Simulation summary

- monoclinic NaH2AsO4 (space group Cc): r²SCAN+rVV10 net magnetization 0.00 μB per atom
- tetragonal copper cobalt manganese sulfide Cu2CoMnS4 (space group I-4): r2SCAN net magnetization 0.00 μB per atom
- rhombohedral rubidium antimonide Rb3Sb7 (space group R3m): HSEsol net magnetization 0.00 μB per atom
- tetragonal actinium aluminum fluoride AcAlF6 (space group P4_2/mcm): r²SCAN+rVV10 net magnetization 0.00 μB per atom
- monoclinic BeMnPN3 (space group Cc): r²SCAN+rVV10 net magnetization 0.00 μB per atom
- monoclinic (C4H8O2)(Br2)2 (space group C2/m): r²SCAN+D4 net magnetization 0.00 μB per atom
- InOOH-type scandium oxyhydroxide: HSE06 net magnetization 0.00 μB per atom
- orthorhombic intermetallic Pd2Sn (space group Pnma): r2SCAN net magnetization 0.00 μB per atom
- rhombohedral lanthanum iron titanium oxide La3Fe2Ti2O12 (space group R3): r2SCAN net magnetization 0.00 μB per atom
- tetragonal sodium iridium cadmium germanide Na2Ir4CdGe3 (space group P4mm): r2SCAN net magnetization 0.00 μB per atom
- hexagonal Na4Mn3Si2O9 (space group P-62m): r²SCAN+U net magnetization 0.00 μB per atom
- tetragonal calcium neodymium aluminum oxide CaNdAlO4 (space group P4/nmm): r²SCAN+rVV10 (remark: 4f moments left out) net magnetization 0.00 μB per atom
- trigonal rubidium lithium manganese oxide RbLiMnO2 (space group P3m1): r2SCAN net magnetization 0.00 μB per atom
- monoclinic NaZnPO4 (sodium zinc phosphate) (space group P2_1/c): r2SCAN net magnetization 0.00 μB per atom
- K2CuZnTe4 (space group I-4m2): r2SCAN net magnetization 0.00 μB per atom
- tetragonal ScSbO4 (space group I4_1/a): r2SCAN net magnetization 0.00 μB per atom